*CH2C(O)CHC(CH)O → *CH2C(O)CHC(C)O + *H over Ru(10-11) by RPBE//rev-vdW-DF2 (remark: not checked against measurements) → Δ_rE for separately adsorbed species -0.37 eV